First-principles data

AuSn4InSb4 (space group No. 3), -1% uniaxial strain along [001]
functional: PET-OMat-S (machine-learned potential)
volume: 27.9 Å³/atom

Lu2SbO2 (space group No. 139)
functional: SevenNet-0 (machine-learned potential)
bulk modulus: 66 GPa

tungstic oxide (WO3) (space group No. 129)
functional: DFT-HSE06
remark: doubtful: two programs disagree under PBEsol
mean distance to the nearest neighbour: 1.816 Å
shortest distance from W to its first shell of neighbours: 1.739 Å
longest distance from W to its first shell of neighbours: 2.218 Å

Sr4SSe3 (space group No. 65), on the lattice of Ba4SSe3
functional: DFT-PBEsol
elastic Debye temperature: 231.8 K